| compound | case | theory | remark | energy relative to rutile [meV per formula unit] |
|---|---|---|---|---|
| 8-formula-unit cell of brookite TiO2 with 7 Sn substituted for Ti | single quasirandom configuration, fully relaxed at zero pressure | r2SCAN+rVV10 | this method missed its lab check; these methods wrongly put other TiO2 phases below rutile; the brookite cell's phonons weren't tested | 169.6 |
| anatase TiO2 with 2 Ga for Ti and 2 Sb for Ti in 8 formula units | lowest arrangement found, stress-free | r2SCAN+rVV10 | this method missed its lab check; these methods wrongly put other TiO2 phases below rutile | 178.8 |
| Al-doped anatase TiO2 with 2 Al substituting for Ti and 1 oxygen vacancy per 8 formula units | single quasirandom configuration, fully relaxed at zero pressure | HSE06 on r2SCAN+rVV10 geometries | the same calculation in r2SCAN+rVV10 missed its lab check; the anatase cell is partly reconstructed; these methods wrongly put other TiO2 phases below rutile | -67.7 |
| La/Cl co-substituted anatase TiO2 with 2 La on the Ti sublattice and 2 Cl on the O sublattice per 8 f.u. | lowest-energy config. found, stress σ = 0 | r2SCAN+rVV10 | this method missed its lab check; the rutile cell is probably only metastable; the rutile cell is partly reconstructed; the anatase cell is probably only metastable; the anatase cell is partly reconstructed; these methods wrongly put other TiO2 phases below rutile | -1.3 |
| anatase TiO2 with 2 Al for Ti and 2 interstitial H in 8 formula units | lowest arrangement found, stress-free | PBEsol | the same calculation in r2SCAN+rVV10 missed its lab check; these methods wrongly put other TiO2 phases below rutile | -11.7 |
| anatase TiO2 with 4 Ta for Ti and 1 Ti vacancy in 12 formula units | lowest arrangement found, stress-free | PBEsol | the same calculation in r2SCAN+rVV10 missed its lab check; the rutile cell can't hold a distortion that may lower it; these methods wrongly put other TiO2 phases below rutile | -49.1 |
| anatase-type TiO2 with Ti-site co-doping by 1 Mg and 2 Ta per 8 formula units | lowest-energy config. found, stress σ = 0 | HSE06 on r2SCAN+rVV10 geometries | the same calculation in r2SCAN+rVV10 missed its lab check; these methods wrongly put other TiO2 phases below rutile | -70.8 |
| 8-formula-unit cell of brookite TiO2 with 4 Hf substituted for Ti | single quasirandom configuration, fully relaxed at zero pressure | LDA | the same calculation in r2SCAN+rVV10 missed its lab check; these methods wrongly put other TiO2 phases below rutile; the brookite cell's phonons weren't tested | -41.3 |
| Er-doped brookite TiO2 (2 Er on Ti sites and 1 oxygen vacancy per 16 f.u.) | lowest-energy config. found, stress σ = 0 | PBEsol | the same calculation in r2SCAN+rVV10 missed its lab check; the rutile cell can't hold a distortion that may lower it; these methods wrongly put other TiO2 phases below rutile; the brookite cell's phonons weren't tested | -43.5 |
| TiO2 in the α-PbO2 structure with 3 Ti replaced by Zr in a cell of 8 formula units | single quasirandom configuration, fully relaxed at zero pressure | r2SCAN+rVV10 | this method missed its lab check; these methods wrongly put other TiO2 phases below rutile; the α-PbO2-type cell's phonons weren't tested | -52.2 |
| P/N co-substituted anatase TiO2 with 2 P on the Ti sublattice and 2 N on the O sublattice per 8 f.u. | lowest-energy config. found, stress σ = 0 | HSE06 on r2SCAN+rVV10 geometries | the same calculation in r2SCAN+rVV10 missed its lab check; the rutile cell is partly reconstructed; these methods wrongly put other TiO2 phases below rutile | -127.6 |
| α-PbO2-type TiO2 with 2 Ca for Ti and 2 O vacancies in 8 formula units | lowest arrangement found, stress-free | LDA | the same calculation in r2SCAN+rVV10 missed its lab check; the rutile cell is probably only metastable; the rutile cell is partly reconstructed; the α-PbO2-type cell is probably only metastable; the α-PbO2-type cell is partly reconstructed; these methods wrongly put other TiO2 phases below rutile; the α-PbO2-type cell's phonons weren't tested | -115.1 |